Simulation summary

Compound & Symmetry & Theory & Result \\
\hline
ordered CaAuSb$_{0.5}$P$_{0.5}$ & P3m1 & r²SCAN & volume 23.3 Å³/atom \\
BaAu3Sn4 & P4/mmm & r²SCAN & Ba 5d PDOS at E$_F$ (states/eV/Ba atom) 0.35; Au 5d PDOS at E$_F$ (states/eV/Au atom) 0.10; Sn 5s PDOS at E$_F$ (states/eV/Sn atom) 0.073; Sn 5p PDOS at E$_F$ (states/eV/Sn atom) 0.40 \\
ordered CuGaTe$_{0.5}$Se$_{1.5}$ & C2 & r²SCAN & bulk modulus divided by modulus of rigidity 2.10; longitudinal acoustic velocity 4.33 km s⁻¹; transverse sound velocity 2.34 km s⁻¹; Debye-averaged speed of sound 2.61 km s⁻¹; Debye temperature θ$_D$ 273 K; κ$_{ph}$,min 0.62 W/mK \\
RhSi64 & P-43m & r²SCAN & V$_{zz}$(Rh) 0.00 ×10²¹ V/m² \\
Ta$_2$AgO$_6$ & C2/m & r²SCAN & formation enthalpy -2.38 eV atom⁻¹ \\
Ga$_2$In$_2$MgSr & P$\bar{3}$m1 & r²SCAN & plasma frequency 6.20 eV; square root of the mean-square Fermi velocity 9.10 ×10⁵ m/s; ρ·λ 12.6 ×10⁻¹⁶ Ω m²; lowest free-carrier plasma energy 4.61 eV; Drude plasma energy (maximum over directions) 6.86 eV; ρλ product along the best axis 10.9 ×10⁻¹⁶ Ω m² \\
Ag$_4$Sb & I4/m & r²SCAN & NN Ag–Ag separation 2.90 angstrom; first-neighbor distance r(Ag–Sb) 2.96 angstrom \\
VLiCs$_2$Cl$_6$ & P$\bar{3}$m1 & HSE06 & maximum absolute site-projected moment within V spheres 1.75 Bohr magnetons \\